Calculated properties

Ni9Sn2S2 [I-4m2] / r²SCAN / mean atoms-in-molecules (AIM) charge on Ni: 0.03 e / mean atoms-in-molecules (AIM) charge on Sn: 0.56 e / mean atoms-in-molecules (AIM) charge on S: -0.68 e
ScMn6AlGe5 [P-6m2] / r²SCAN / mean atoms-in-molecules (AIM) charge on Sc: 1.56 e / mean atoms-in-molecules (AIM) charge on Mn: 0.13 e / mean atoms-in-molecules (AIM) charge on Al: 1.02 e / mean atoms-in-molecules (AIM) charge on Ge: -0.68 e
LaGa2Al3 [C2/m, monoclinic] / r²SCAN / mean atoms-in-molecules (AIM) charge on La: 1.39 e / mean atoms-in-molecules (AIM) charge on Ga: -1.56 e / mean atoms-in-molecules (AIM) charge on Al: 0.58 e
Ba2Sr2Ga3 [C2/m, monoclinic] / r²SCAN / mean atoms-in-molecules (AIM) charge on Ba: 0.99 e / mean atoms-in-molecules (AIM) charge on Sr: 1.19 e / mean atoms-in-molecules (AIM) charge on Ga: -1.46 e
C12H16Cl2CuN8 [C2/c, monoclinic] / r2SCAN+rVV10 / mean atoms-in-molecules (AIM) charge on Cu: 1.15 e / mean atoms-in-molecules (AIM) charge on C: 0.29 e / mean atoms-in-molecules (AIM) charge on N: -0.82 e / mean atoms-in-molecules (AIM) charge on H: 0.22 e / mean atoms-in-molecules (AIM) charge on Cl: -0.78 e
ThBC [P4_122, tetragonal] / r²SCAN / mean atoms-in-molecules (AIM) charge on Th: 2.08 e / mean atoms-in-molecules (AIM) charge on B: 0.25 e / mean atoms-in-molecules (AIM) charge on C: -2.32 e
WMo6 [I4/mmm, tetragonal] / r²SCAN / mean atoms-in-molecules (AIM) charge on W: -0.10 e / mean atoms-in-molecules (AIM) charge on Mo: 0.02 e
SrLa6In5 [Immm, orthorhombic] / r²SCAN / mean atoms-in-molecules (AIM) charge on Sr: 1.10 e / mean atoms-in-molecules (AIM) charge on La: 1.05 e / mean atoms-in-molecules (AIM) charge on In: -1.48 e
CsNaLaF5 [C2/c, monoclinic] / r²SCAN / mean atoms-in-molecules (AIM) charge on Cs: 0.92 e / mean atoms-in-molecules (AIM) charge on Na: 0.91 e / mean atoms-in-molecules (AIM) charge on La: 2.34 e / mean atoms-in-molecules (AIM) charge on F: -0.83 e
CaBi2SnO8 [Cmmm, orthorhombic] / r²SCAN / mean atoms-in-molecules (AIM) charge on Ca: 1.61 e / mean atoms-in-molecules (AIM) charge on Bi: 2.62 e / mean atoms-in-molecules (AIM) charge on Sn: 2.61 e / mean atoms-in-molecules (AIM) charge on O: -1.18 e
SrGaZr2N4 [Cmcm, orthorhombic] / r²SCAN / mean atoms-in-molecules (AIM) charge on Sr: 1.49 e / mean atoms-in-molecules (AIM) charge on Ga: 1.50 e / mean atoms-in-molecules (AIM) charge on Zr: 2.16 e / mean atoms-in-molecules (AIM) charge on N: -1.82 e
Ti3Nb2Al3 [Immm, orthorhombic] / r²SCAN / mean atoms-in-molecules (AIM) charge on Ti: 0.81 e / mean atoms-in-molecules (AIM) charge on Nb: -0.18 e / mean atoms-in-molecules (AIM) charge on Al: -0.69 e
Y5AgZn4 [P4/mmm, tetragonal] / r²SCAN / mean atoms-in-molecules (AIM) charge on Y: 1.50 e / mean atoms-in-molecules (AIM) charge on Ag: -1.58 e / mean atoms-in-molecules (AIM) charge on Zn: -1.49 e
Li3MnV2Se6 [C2/m, monoclinic] / r²SCAN / mean atoms-in-molecules (AIM) charge on Li: 0.90 e / mean atoms-in-molecules (AIM) charge on Mn: 1.22 e / mean atoms-in-molecules (AIM) charge on V: 1.40 e / mean atoms-in-molecules (AIM) charge on Se: -1.12 e
V8C2N [C2/m, monoclinic] / r²SCAN / mean atoms-in-molecules (AIM) charge on V: 0.71 e / mean atoms-in-molecules (AIM) charge on C: -1.93 e / mean atoms-in-molecules (AIM) charge on N: -1.83 e
KCoHfSe3 [P2_1/m, monoclinic] / r²SCAN / mean atoms-in-molecules (AIM) charge on K: 0.82 e / mean atoms-in-molecules (AIM) charge on Co: 0.43 e / mean atoms-in-molecules (AIM) charge on Hf: 2.04 e / mean atoms-in-molecules (AIM) charge on Se: -1.10 e